Simulation summary

[PBEsol] Al3P2Sb (space group I-4m2), on the lattice of Ga3P2Sb (remark: doubtful): average electron effective mass = 0.31 mₑ
[PBE] MgTiSe3 (space group R-3): average electron effective mass = 1.04 mₑ
[PBEsol] zinc-blende BP (space group F-43m), at 4 GPa: average electron effective mass = 0.31 mₑ; vs expt.: BP (zincblende, F-43m) at ambient pressure: electron mass = 0.67 m_e (300 K)
[PBEsol] rutile SnO2 (space group P42/mnm), +0.75% biaxial strain in the (001) plane: average electron effective mass = 0.18 mₑ; vs expt.: unstrained SnO2 (P42/mnm): electron mass = 0.3 m_e (density-of-states)
[LDA] cubic ZnS: average electron effective mass = 0.17 mₑ; vs expt.: electron mass = 0.3 m_e (zincblende, 298 K)
[mBJ] antifluorite Na2O: average electron effective mass = 0.54 mₑ
[r²SCAN+SOC] BaCu2Se2 (space group I4/mmm), (001) in-plane biaxial strain of -1%: average electron effective mass = 0.25 mₑ
[PBEsol] ordered RbBr0.75Cl0.25 (space group Pm-3m): average electron effective mass = 0.38 mₑ
[PBE] HT-LiCoO2: average electron effective mass = 1.56 mₑ
[GLLB-SC] wurtzite AlN (space group P63mc), +1% biaxial strain in the (10-10) plane, other dimensions held: average electron effective mass = 0.31 mₑ
[PBE] B1 NaBr: average electron effective mass = 0.32 mₑ
[PBEsol] ordered Sc0.25In0.5Al0.25N (space group Cmmm): average electron effective mass = 0.16 mₑ
[PBEsol] Li2PdO2 (space group Immm), uniaxial [010] strain of -2.25%: average electron effective mass = 0.81 mₑ
[PBEsol] K3Li5S4 (space group P-43m): average electron effective mass = 0.37 mₑ
[PBE+D3] B2PSb (space group R3m), uniaxial [0001] strain of +1.5% (remark: doubtful: the gap is so narrow that the bands may be inverted): average electron effective mass = 0.31 mₑ
[MS2] half-Heusler TiNiSn: average electron effective mass = 0.69 mₑ; vs expt.: electron mass = 1.9 m_e (half-Heusler, polycrystal, 1.3e+19 carriers per cm³, 298 K, density-of-states, derived from Seebeck coefficient and carrier density, minor Ti6Sn5 and Sn phases, Seebeck and Hall)
[PBE] MgZn3Te4 (space group I-42m): average electron effective mass = 0.09 mₑ
[r²SCAN] minrecordite CaZnC2O6: average electron effective mass = 1.05 mₑ
[PBE] defect chalcopyrite HgAl2S4: average electron effective mass = 0.25 mₑ
[PW91] rock-salt BaS (space group Fm-3m), (001) in-plane biaxial strain of -0.5% (remark: doubtful): average electron effective mass = 0.45 mₑ
[PBE] KBiS2 (space group R-3m), in the TlBiS2 lattice: average electron effective mass = 0.25 mₑ
[PBE] GaAlPSb (space group P3m1) (remark: doubtful: the gap is so narrow that the bands may be inverted): average electron effective mass = 0.20 mₑ
[LDA] vacancy-ordered double perovskite Cs2SnCl6 (space group Fm-3m), (001) in-plane biaxial strain of -1%: average electron effective mass = 0.54 mₑ
[PBEsol] ordered Mg0.5Cd0.5Se (space group R-3m): average electron effective mass = 0.23 mₑ
[PBE] zinc-blende InP (space group F-43m): average electron effective mass = 0.04 mₑ; vs expt.: electron mass = 0.08 m_e (zincblende, 298 K)
[GLLB-SC] antifluorite Li2Te (space group Fm-3m), uniaxial [111] strain of +1.2%: average electron effective mass = 0.37 mₑ
[PBE] B1 BaO: average electron effective mass = 0.51 mₑ; vs expt.: BaO (phase not stated): electron mass = 0.86 m_e (500 to 700 K, polaron, Hall mobility)
[GLLB-SC] zinc-blende AlP (space group F-43m), uniaxial [001] strain of -2% (remark: doubtful: the result may have an error that comes from the set-up or the analysis): average electron effective mass = 0.35 mₑ
[BLYP] ordered Sc0.5Al0.5N (space group R3m) (remark: doubtful: the k-points may have missed a band edge, or a crossing of bands): average electron effective mass = 1.82 mₑ
[r²SCAN] YGaN2 (space group P-4m2): average electron effective mass = 0.23 mₑ
[PBE] ZnO (space group F-43m): average electron effective mass = 0.13 mₑ; vs expt.: ZnO (wurtzite, P63mc): electron mass = 0.28 m_e (isotropic)
[PBE] ScInGaN3 (space group P3m1): average electron effective mass = 0.17 mₑ